DFT results

Within LDA, silicon monosulfide (SiS) (No. 36) (remark: without LO-TO splitting) is found to have an ω_max(Γ) of 589 cm^-1.
Within r2SCAN, MoPt2Se4Te2 (No. 164) is found to have a net magnetization of 0.3 μ_B/atom.
Within HSE06+D3(BJ), SiS2F5 (No. 12) is found to have an electronic DOS in a window of about ±0.4 eV centered on the Fermi energy of 0.103 states/eV per atom and a max. Γ phonon freq. (computed cell) of 814.6 cm^-1.
Cs3InP2 (No. 72) was studied in HLE17, where its theoretical direct band gap equals 1.437 eV.